First-principles data

r2SCAN gives a neutral Sn vacancy in Tl2Sn2S3 (space group C2/c) (28-atom cell) a mean radial shift ⟨Δr⟩ of the defect's first neighbours (negative if inward) of 0.452 Å and a maximum change in position of a host atom of 1.303 Å.
r2SCAN predicts that a neutral missing Ag atom in Al7AgCa2 (space group P4mm, #99) (supercell of 40 atoms) has a mean radial shift ⟨Δr⟩ of the defect's first neighbours (negative if inward) of -0.082 Å and a maximum change in position of a host atom of 0.090 Å.
r2SCAN+D3(BJ) predicts that a neutral missing Br atom (next to 1 Ca and 2 Hg) in HgCa2Br6 (space group C2/m, #12) (supercell of 27 atoms) has a mean radial shift ⟨Δr⟩ of the defect's first neighbours (negative if inward) of 0.185 Å and a maximum change in position of a host atom of 0.249 Å.
r2SCAN predicts that neutral Rh on the Co site in Al3CoRh2 (space group P4/mmm, #123) (supercell of 24 atoms) has a mean radial shift ⟨Δr⟩ of the defect's first neighbours (negative if inward) of 0.041 Å and a maximum change in position of a host atom of 0.041 Å.
r2SCAN gives a neutral S vacancy (next to 2 Sn and 1 Zr) in HfZrSn2S8 (space group C2/m) (24-atom cell) a mean radial shift ⟨Δr⟩ of the defect's first neighbours (negative if inward) of 0.183 Å and a maximum change in position of a host atom of 0.457 Å.
PBEsol predicts that a neutral Pd vacancy in Pd4Ni5 (space group I4/mmm) (27-atom cell) has a mean radial shift ⟨Δr⟩ of the defect's first neighbours (negative if inward) of -0.047 Å and a maximum change in position of a host atom of 0.142 Å.
r2SCAN predicts that neutral B on the Ir site in Ir3HfB4 (space group P63/m, #176) (supercell of 32 atoms) has a mean radial shift ⟨Δr⟩ of the defect's first neighbours (negative if inward) of -0.098 Å and a maximum change in position of a host atom of 0.314 Å.
r2SCAN predicts that a neutral missing In atom (site 3 of 3) in AlIn6Sb7 (space group I-4m2, #119) (supercell of 28 atoms) has a mean radial shift ⟨Δr⟩ of the defect's first neighbours (negative if inward) of -0.272 Å and a maximum change in position of a host atom of 0.384 Å.
r2SCAN predicts that a neutral missing Te atom in Ag3Te (space group Pm-3m, #221) (supercell of 32 atoms) has a mean radial shift ⟨Δr⟩ of the defect's first neighbours (negative if inward) of -0.142 Å and a maximum change in position of a host atom of 0.142 Å.
r2SCAN predicts that a neutral missing Pd atom (site 4 of 5) in SnPd14Zr (space group P4/mmm, #123) (supercell of 32 atoms) has a mean radial shift ⟨Δr⟩ of the defect's first neighbours (negative if inward) of -0.049 Å and a maximum change in position of a host atom of 0.066 Å.
r2SCAN predicts that a neutral Se vacancy (next to 4 Cu) in Cu4TeSe5 (space group Pmmn) (40-atom cell) has a mean radial shift ⟨Δr⟩ of the defect's first neighbours (negative if inward) of 0.253 Å and a maximum change in position of a host atom of 0.650 Å.
r2SCAN predicts that a neutral Rb vacancy in Rb2AgAuH6 (space group I4/mmm) (40-atom cell) has a mean radial shift ⟨Δr⟩ of the defect's first neighbours (negative if inward) of 0.090 Å and a maximum change in position of a host atom of 0.143 Å.
r2SCAN gives neutral Mn on the Ta site in MnTa3Mg4N8 (space group R-3m, #166) (supercell of 32 atoms) a mean radial shift ⟨Δr⟩ of the defect's first neighbours (negative if inward) of 0.023 Å and a maximum change in position of a host atom of 0.059 Å.
r2SCAN gives a neutral missing Rh atom in RhIr7 (space group Fm-3m, #225) (supercell of 32 atoms) a mean radial shift ⟨Δr⟩ of the defect's first neighbours (negative if inward) of -0.019 Å and a maximum change in position of a host atom of 0.019 Å.
r2SCAN predicts that neutral Pt on the Y site in InAuPtY (space group F-43m, #216) (supercell of 32 atoms) has a mean radial shift ⟨Δr⟩ of the defect's first neighbours (negative if inward) of -0.199 Å and a maximum change in position of a host atom of 0.217 Å.
r2SCAN gives a neutral La vacancy (7-fold site) in La2NiS (space group Cmcm) (32-atom cell) a mean radial shift ⟨Δr⟩ of the defect's first neighbours (negative if inward) of 0.075 Å and a maximum change in position of a host atom of 0.188 Å.
r2SCAN predicts that a neutral missing Pt atom (5-fold site) in Ga7Pt4Sr3 (space group P-1, #2) (supercell of 28 atoms) has a mean radial shift ⟨Δr⟩ of the defect's first neighbours (negative if inward) of 0.138 Å and a maximum change in position of a host atom of 0.562 Å.
HSE06 gives a neutral missing O atom (site 2 of 4) in Ga2AlLi3O6 (space group Cm, #8) (supercell of 36 atoms) a mean radial shift ⟨Δr⟩ of the defect's first neighbours (negative if inward) of 0.126 Å and a maximum change in position of a host atom of 0.361 Å.
r2SCAN gives a neutral missing Cu atom (site 1 of 3) in VTaCu6Te8 (space group P-4m2, #115) (supercell of 32 atoms) a mean radial shift ⟨Δr⟩ of the defect's first neighbours (negative if inward) of -0.094 Å and a maximum change in position of a host atom of 0.107 Å.
r2SCAN gives a neutral P vacancy (site 1 of 4) in Ga4Al3P7 (space group Imm2) (28-atom cell) a mean radial shift ⟨Δr⟩ of the defect's first neighbours (negative if inward) of -0.211 Å and a maximum change in position of a host atom of 0.487 Å.
r2SCAN predicts that neutral Zn on the Cu site (14-fold site) in Zn2Cu3Ta (space group P4/mmm, #123) (supercell of 24 atoms) has a mean radial shift ⟨Δr⟩ of the defect's first neighbours (negative if inward) of 0.023 Å and a maximum change in position of a host atom of 0.040 Å.
r2SCAN gives a neutral missing Sc atom (site 2 of 4) in Al2InSc4N7 (space group Cm, #8) (supercell of 42 atoms) a mean radial shift ⟨Δr⟩ of the defect's first neighbours (negative if inward) of 0.138 Å and a maximum change in position of a host atom of 0.217 Å.
r2SCAN predicts that neutral Ti on the Co site in Al2CoTi2 (space group I4mm, #107) (supercell of 25 atoms) has a mean radial shift ⟨Δr⟩ of the defect's first neighbours (negative if inward) of 0.077 Å and a maximum change in position of a host atom of 0.147 Å.
HSE06 gives neutral Ti on the Hf site in Ti2HfSiO8 (space group Cmm2, #35) (supercell of 48 atoms) a mean radial shift ⟨Δr⟩ of the defect's first neighbours (negative if inward) of -0.093 Å and a maximum change in position of a host atom of 0.115 Å.